crystal & space group & method & result \\
\hline
ZnBa₂As₂ & #72 & r2SCAN & density ρ 5.29 g/cm^3; signed distance to the hull of all other phases (positive above) -64 meV/atom; atomization energy per atom 3.42 eV/atom \\
BaIn2As2 & P63/mmc & r2SCAN & density ρ 5.66 g/cm^3; signed distance to the hull of all other phases (positive above) -14 meV/atom; atomization energy per atom 3.32 eV/atom; DOS at E_F 0.00 per eV per atom \\
InEu₂NaSe₄ & #65 & r²SCAN+rVV10 & density ρ 5.90 g/cm^3; atomization energy per atom 4.06 eV/atom; DOS at E_F 0.85 per eV per atom \\
Ni₂Ta₃Si & #227 & r²SCAN+rVV10 & density ρ 13.43 g/cm^3; signed distance to the hull of all other phases (positive above) 84 meV/atom; atomization energy per atom 7.04 eV/atom; DOS at E_F 0.67 per eV per atom \\